crystal  space group  system  method  remark  ordinary Hall coefficient for B ∥ a and ω_cτ ≪ 1 at 295 K (R_H < 0 for electrons) [×10⁻¹⁰ m³/C]  weak-field ordinary Hall coefficient at 295 K with the magnetic field along the b axis [×10⁻¹⁰ m³/C]  low-field ordinary R_H (295 K, H ∥ c) [×10⁻¹⁰ m³/C]  ordinary ⟨R_H⟩ (295 K, B → 0, orientation average) [×10⁻¹⁰ m³/C]
B3 Mo3 Ni1  #63  r2SCAN-relaxed structure, a < b < c  r2SCAN with spin–orbit coupling + Boltzmann transport with a constant mean free path  the same calculation in r2SCAN missed its lab check  -2.66  -0.527  -3.47  -2.22